Simulation summary

[r²SCAN + T-matrix and Boltzmann transport] cubic ZnSe, tin dopant on a selenium site (Sn_Se), 1×10^20 uncharged defects per cm³, each with 2 unpaired electrons (remark: this method missed its lab check; leaves out scattering by the defect's spin or reorientation; rough, as its electronic state depends on the k-points; rough, as a distortion around the defect is nearly unstable): κ_L (300 K, defect mass perturbation only) = 17.4 W m-1 K-1, LTC at 300 K with the defect modelled solely by changes in interatomic force constants = 8.39 W m-1 K-1
[PBEsol (partly with r²SCAN force constants) + T-matrix and Boltzmann transport] diamond cubic Si (Fd-3m, no. 227), ruthenium in an interstitial position (Ru_i), neutral charge state, spin magnetic moment 2 μ_B (remark: the same calculation in r2SCAN missed its lab check; leaves out scattering by the defect's spin or reorientation; rough, as it's largely extrapolated to long waves; from a small supercell, whose images affect the defect strongly): phonon thermal conductivity at 300 K and a defect density of 1 × 10²¹ cm⁻³ = 20.2 W m-1 K-1